{"formula": "Mg2Ir5GaB2", "sg": "P4/mbm", "xc": "DFT (LDA)", "density of states within about 0.4 eV of the Fermi energy [states/eV per atom]": 0.311}
{"formula": "monoclinic AlNbO4", "sg": "C2/m", "xc": "MS2", "calculated largest energy gap near the Fermi level [eV]": 3.878, "calculated HOMO-LUMO energy gap ΔEHL [eV]": 3.878}
{"formula": "Sn2S3", "sg": "P21/m", "case": "ultrathin sheet, number of layers: 1", "xc": "hybrid DFT (HSE06)", "remark": "doubtful: it includes the strain energy of another functional's geometry", "ΔHf [eV per atom]": -0.4}
{"formula": "AgCu2GaS4", "sg": "Pmn21", "case": "neutral Cu vacancy, 32-atom cell", "xc": "DFT (PBEsol)", "density of states within about 0.4 eV of the Fermi energy [states/eV per atom]": 0.689}
{"formula": "Y2Au2ZnHg2", "sg": "Cm", "xc": "PET-MAD-S 1.6 (machine-learned potential)", "cell volume per atom [Å³/atom]": 22}
{"formula": "Sc6Sb3AsSe2", "sg": "C2/m", "case": "neutral Sb-on-Se antisite, 36-atom cell, from the pure elements", "xc": "hybrid DFT (HSE06)", "remark": "doubtful: it includes the strain energy of another functional's geometry", "formation energy [eV]": 1.3}
{"formula": "Ru2NiCu", "sg": "P4/mmm", "case": "point defect Li_Cu, site fraction 1/9", "xc": "r2SCAN+rVV10", "density of states within about 0.4 eV of the Fermi energy [states/eV per atom]": 1.143}
{"formula": "NiCuSb2", "sg": "P-3m1", "case": "(10-10) face, 10.5 Å slab", "xc": "PET-MAD-S 1.6 (machine-learned potential)", "surface energy per unit area [J/m²]": 0.8}
{"formula": "CuSiO3", "sg": "Pmma", "case": "point defect As_O (2-fold site), site fraction 1/24", "xc": "r2SCAN+D3(BJ)", "remark": "not the ground state", "net spin magnetisation per cell [μB]": 9, "largest single-site spin moment (m_max) [μB]": 0.794}
{"formula": "Ba2Ca3Ag2", "sg": "C2/m", "case": "(110) surface, 8.4 Å film", "xc": "rev-vdW-DF2", "remark": "doubtful: it includes the strain energy of another functional's geometry", "surface energy per unit area [J/m²]": 0.6}
{"formula": "MnGa3", "sg": "P42/mnm", "xc": "DFT (PBEsol)", "lowest optical phonon frequency at Γ (imaginary shown as negative) [cm⁻¹]": 60.24}
{"formula": "BaIrGe", "sg": "P4/nmm", "case": "(100) face, 8.4 Å slab", "xc": "r2SCAN+SOC", "remark": "doubtful: it includes the strain energy of another functional's geometry", "surface energy per unit area [J/m²]": 0.8}
{"formula": "Mg2Cd4HgSe7", "sg": "R3m", "case": "point defect As_Se (site 3 of 7), site fraction 1/28", "xc": "sX-LDA", "remark": "doubtful", "calculated largest energy gap near the Fermi level [eV]": 0.776, "net spin magnetisation per cell [μB]": 0.000, "largest single-site spin moment (m_max) [μB]": 0.000}
{"formula": "SnTiO3", "case": "ultrathin sheet", "xc": "HISS", "ionization energy [eV]": 6.4}
{"formula": "Ta3Cr", "sg": "P4/mmm", "case": "(110) face, 8.9 Å slab", "xc": "HISS+SOC", "density of states within about 0.2 eV of the Fermi energy [states/eV per atom]": 0.620}
{"formula": "YAgSe2", "sg": "P-421m", "case": "(001) face, 4.3 Å slab", "xc": "hybrid DFT (HSE06)", "ionization energy [eV]": 6.5}